Calculated properties

vdW-DF-C09 run on Lu2VAsS8 (space group I-4m2) (remark: doubtful: the cell and its end members may not have kept one structure) finished: mixing enthalpy with respect to I41/amd LuVS4 and I41/amd LuAsS4 = 0.737 meV/atom